DFT results

According to transition-state theory on r2SCAN+rVV10, the reaction Si2Cl6(g) → Si2Cl5* + Cl* (dissociative adsorption) at two bonded surface atoms (bare Ge and bare Ge) on otherwise H-covered Ge(110) (1.36 nm² cell) (remark: this method missed its lab check on barriers) has a log rate (base 10, s⁻¹ per free site) with the gas at 1 Torr as the initial state, at 300 °C of -1.2, a log rate (base 10, s⁻¹ per free site) with the gas at 1 Torr as the initial state, at 400 °C of -1.0, a log rate (base 10, s⁻¹ per free site) with the gas at 1 Torr as the initial state, at 500 °C of -0.9, a lg(k/s⁻¹), adsorbed state → TS, at 300 °C of 7.5, a lg(k/s⁻¹), adsorbed state → TS, at 400 °C of 8.1 and a lg(k/s⁻¹), adsorbed state → TS, at 500 °C of 8.6. According to transition-state theory on r2SCAN+rVV10, the reaction O-Ge(OMe)3* + H2O → O-Ge(OH)(OMe)2* + MeOH (co-reactant's ligand exchange; following O-H* + Ge(OMe)4 → O-Ge(OMe)3* + MeOH; the grafted Ge is bonded to one O of the surface) on α-cristobalite SiO2(101) with 4.9 single silanols per nm² (1.63 nm² cell) (remark: this method missed its lab check on barriers; a higher saddle may lie on the way; the products lie above the transition state) has a lg(r/s⁻¹) per vacant site for reaction from the gas phase at 100 °C and 1 Torr of 1.3, a lg(r/s⁻¹) per vacant site for reaction from the gas phase at 200 °C and 1 Torr of 1.4, a lg(r/s⁻¹) per vacant site for reaction from the gas phase at 300 °C and 1 Torr of 1.5, a lg(r/s⁻¹) per vacant site for reaction from the gas phase at 400 °C and 1 Torr of 1.7, a log10(k$_f$/s⁻¹) at 100 °C starting from the adsorbed pre-reaction complex of 2.7 and a log10(k$_f$/s⁻¹) at 200 °C starting from the adsorbed pre-reaction complex of 4.9. At the transition-state theory on HSE06-D3(BJ)//r2SCAN+rVV10 level, the etch step H(g) → H (on the site's neighbour Si), with the surface's Si-Si parted (the first reaction of H• near the Ge-Si back bond of (*Ge)(*Si)(*SiCl)GeCl) on Si0.5Ge0.5(100)-(2×1), with one Cl on each dimer atom (near the site: one Si that starts bonded to Si at 2.35, Si at 2.37, Si at 2.38 and Ge at 2.41 Å, 1.22 nm² cell) (remark: this method missed its lab check on barriers; another bond may react more easily; one random arrangement of the alloy; semilocal DFT tends to lower or remove radicals' barriers; the saddle may be that of another motion) shows a log10 of the rate of passage through the TS in s⁻¹ per free site from the gas-phase reactant at 1 Torr and 25 °C of 4.1, a log10 of the rate of passage through the TS in s⁻¹ per free site from the gas-phase reactant at 1 Torr and 250 °C of 4.6 and a log10 of the rate of passage through the TS in s⁻¹ per free site from the gas-phase reactant at 1 Torr and 600 °C of 4.9. According to transition-state theory on HSE06-D3(BJ)//r2SCAN+rVV10, the etch step (*N)2Si(OH)2 + H2O(g) → (*N)Si(OH)3 + *NH (H2O breaking the Si-N back bond; once the site has reacted with 1 H2O) on amorphous Si$_3$N$_4$ functionalized with NH$_2$ (4.3/nm²) and NH (4.3/nm²) (at the Si that starts bonded to O at 1.65, O at 1.66, N at 1.74 and N at 1.74 Å, whose 1.74 Å bond breaks, 1.16 nm² cell) (remark: r2SCAN+rVV10 missed its lab check on barriers; its edge-sharing tetrahedra may be unusually reactive; one patch of a glass that a learned potential made; one site of one small amorphous model; the surface is metastable, as it has a lower form) has a log10 of the rate of passage through the TS in s⁻¹ per free site from the gas-phase reactant at 1 Torr and 25 °C of -13.3, a log10 of the rate of passage through the TS in s⁻¹ per free site from the gas-phase reactant at 1 Torr and 250 °C of -6.8, a log10 of the rate of passage through the TS in s⁻¹ per free site from the gas-phase reactant at 1 Torr and 600 °C of -3.3, a log₁₀[k(25 °C)/s⁻¹] for reaction from the adsorbed complex of -13.1, a log₁₀[k(250 °C)/s⁻¹] for reaction from the adsorbed complex of -2.0 and a log₁₀[k(600 °C)/s⁻¹] for reaction from the adsorbed complex of 4.0. At the transition-state theory on HSE06-D3(BJ)//r2SCAN+rVV10 level, the etch step (*Si)Si(OH)3 + H2O(g) → *SiH + Si(OH)4(g) (H2O breaking the last Si-Si back bond; once the site has reacted with 2 H2O) on Si(110):H (1 H per top Si) (1.25 nm² cell) (remark: r2SCAN+rVV10 missed its lab check on barriers) shows a log10 of the rate of passage through the TS in s⁻¹ per free site from the gas-phase reactant at 1 Torr and 25 °C of -11.5, a log10 of the rate of passage through the TS in s⁻¹ per free site from the gas-phase reactant at 1 Torr and 250 °C of -5.9, a log10 of the rate of passage through the TS in s⁻¹ per free site from the gas-phase reactant at 1 Torr and 600 °C of -2.9, a log₁₀[k(25 °C)/s⁻¹] for reaction from the adsorbed complex of -7.9, a log₁₀[k(250 °C)/s⁻¹] for reaction from the adsorbed complex of 0.5 and a log₁₀[k(600 °C)/s⁻¹] for reaction from the adsorbed complex of 4.9. According to transition-state theory on RPBE//r2SCAN+rVV10, the etch step CH2F2(g) → CH2F (on 1 Hf and 1 O) + F (on 2 Hf), with the surface's Hf-O parted (CH2F2 breaking its C-F bond) on bare monoclinic HfO2(001) (1.06 nm² cell) (remark: not checked against measurements; the surface is metastable, as it has a lower form) has a lg(r/s⁻¹) per free surface site at 25 °C, starting from the gas at a pressure of 1 Torr of -18.5, a lg(r/s⁻¹) per free surface site at 250 °C, starting from the gas at a pressure of 1 Torr of -10.0 and a lg(r/s⁻¹) per free surface site at 600 °C, starting from the gas at a pressure of 1 Torr of -5.2. At the transition-state theory on RPBE//r2SCAN+rVV10 level, the reaction Al(CH3)3(g) + H* → Al(CH3)2* + CH4(g) (exchange with a surface group; the molecule's C atom bonds to the surface group's H atom, and the rest of the molecule stays on the surface) at a surface N adatom on H-terminated InN(0001)-(2×2) with N adatoms (1.30 nm² cell) (remark: not checked against measurements) shows a log rate (base 10, s⁻¹ per free site) with the gas at 1 Torr as the initial state, at 550 °C of -0.8, a log rate (base 10, s⁻¹ per free site) with the gas at 1 Torr as the initial state, at 700 °C of -0.6, a common logarithm of the rate constant in s⁻¹ for going from an intermediate over the barrier at 400 °C of 1.1, a common logarithm of the rate constant in s⁻¹ for going from an intermediate over the barrier at 550 °C of 3.3 and a common logarithm of the rate constant in s⁻¹ for going from an intermediate over the barrier at 700 °C of 4.9. According to transition-state theory on r2SCAN+rVV10, the reaction Zn(CH3)2(g) → ZnCH3* + CH3* (dissociative adsorption) at two atoms of one trimer (bare As and bare As) on clean GaAs(111)B-(2×2) surface (1.66 nm² cell) (remark: this method missed its lab check on barriers) has a log rate (base 10, s⁻¹ per free site) with the gas at 1 Torr as the initial state, at 400 °C of -2.6, a log rate (base 10, s⁻¹ per free site) with the gas at 1 Torr as the initial state, at 550 °C of -1.8, a log rate (base 10, s⁻¹ per free site) with the gas at 1 Torr as the initial state, at 700 °C of -1.2, a lg(k/s⁻¹), adsorbed state → TS, at 400 °C of 6.3, a lg(k/s⁻¹), adsorbed state → TS, at 550 °C of 7.4 and a lg(k/s⁻¹), adsorbed state → TS, at 700 °C of 8.2.